Computed values

Compound  Case  Functional  Remark  Result
dissociation step *CF3C(O)CO → *CF3CO + *CO on the (100) facet of Ir  -  rev-vdW-DF2  this method missed its lab check  activation energy from the adsorbed reactant 0.14 eV
SiH4* → SiH3* + H* on Mo(110) precovered with 2.7 N(CH3)2/nm²  periodic surface cell of 1.12 square nanometres  rev-vdW-DF2  this method missed its lab check on clean surfaces' barriers; an adsorbed state may be short-lived; it may split as it lands  activation energy from the adsorbed reactant 0.02 eV
reaction (Cp)* → cyclo[CCHCHCHCH]* + H* on Si-terminated NiSi2(111) precovered with 7.8 O per nm²  periodic surface cell of 1.15 square nanometres  r2SCAN+rVV10//rev-vdW-DF2  the same calculation in rev-vdW-DF2 missed its lab check on clean surfaces' barriers; the surface itself rearranges; the layer rearranges into a lower form than its reference; the layer has a lower arrangement that the search missed; counts from the reactant's rearranged layer; the search may have missed a lower arrangement of the layer; may include a further rebuilding of the surface  activation energy from the adsorbed reactant 1.74 eV
Ru(PF3)5* → Ru(PF3)4* + PF3* on NH-precovered Ru(0001) (5.7 NH/nm²)  periodic surface cell of 1.59 square nanometres  r2SCAN+rVV10//rev-vdW-DF2  the same calculation in rev-vdW-DF2 missed its lab check on clean surfaces' barriers; only an estimate, as no saddle converged  activation energy from the adsorbed reactant 1.26 eV; ETS relative to the gas-phase reactant 0.45 eV
scission of Si3H8* into SiH3SiH2* and SiH3* on Si-terminated TiSi2 (111) in the C54 structure, precovered with 4.4 CH3CH(CH3)O per nm²  periodic surface cell of 1.36 square nanometres  r2SCAN+rVV10//rev-vdW-DF2  the same calculation in rev-vdW-DF2 missed its lab check on clean surfaces' barriers; the surface itself rearranges; the layer rearranges into a lower form than its reference; an adsorbed state may be short-lived; it may split as it lands; the layer has a lower arrangement that the search missed; the saddle has no imaginary mode on a rigid slab; counts from the reactant's rearranged layer; the top may be too high, as its layer is in a higher form than the reactant's; the search may have missed a lower arrangement of the layer  activation energy from the adsorbed reactant 2.24 eV
reaction Ru(chd)* → Ru(cyclo[CH2CHCHCHCHCH])* + H* on Al/Ru-terminated RuAl(110)  chd: 1,3-cyclohexadiene  RPBE//rev-vdW-DF2  the barrier may be too low, as DFT didn't follow the whole path  activation energy from the adsorbed reactant 0.42 eV
surface reaction CH3CH2OH_ads → CH3CHOH_ads + H_ads on Rh(111) with 9.9 × 10¹⁴ cm⁻² of preadsorbed F  periodic surface cell of 1.01 square nanometres  RPBE//rev-vdW-DF2  -  activation energy from the adsorbed reactant 1.38 eV
SiH4* → SiH3* + H* on Si-terminated NbSi2(10-12) with 13.7 Si/nm² preadsorbed  periodic surface cell of 1.53 square nanometres  optB88-vdW//rev-vdW-DF2  the same calculation in rev-vdW-DF2 missed its lab check on clean surfaces' barriers; the layer has a lower arrangement that the search missed  activation energy from the adsorbed reactant 0.76 eV; reverse barrier referenced to the products adsorbed separately 1.64 eV; ETS relative to the gas-phase reactant 0.41 eV